Ge4TeSe3 (Pmn21) by HSE => calculated band gap 0.87 eV
In2NTi6 (No. 123) by r²SCAN => volume 16.4 Å³/atom
zinc aluminate spinel (No. 227) by r2SCAN, with faces that a learned potential relaxed and DFT didn't => formation energy of a 5 nm particle, from slabs that a learned potential relaxed and DFT didn't -2.740 eV per atom
GaPSZn (No. 160), silver-on-zinc substitution (Ag_Zn) by the study of a defect (r2SCAN, against HSE06's band edges, with one trapped carrier's self-interaction removed) => defect's formation energy in mid-gap, under the growth that favours it 0.08 eV
GaO4ScZn (No. 74) by HSE => calculated least direct gap 4.56 eV, density 5.20 g/cm³, energy above competing phases 48 meV/atom
In20La12O47Te (No. 1) by HSE => calculated band gap 2.33 eV
F9K2Nb3 (No. 2) by r²SCAN => electronic permittivity by r2SCAN 2.66
As2Ge2Se5 (No. 164), tin-on-arsenic substitution (Sn_As) by the study of a defect (r2SCAN+rVV10, against HSE06's band edges) => defect's formation energy in mid-gap, under the growth that favours it -0.12 eV, defect's formation energy in mid-gap on its cheapest site, under the growth that favours it -0.12 eV